## PtCdInZn (P4mm)
PET-MAD-S 1.6 (machine-learned potential) results
energy of mixing from PtCd2Zn and PtIn2Zn in the P4/mmm structure: -33.29 meV/atom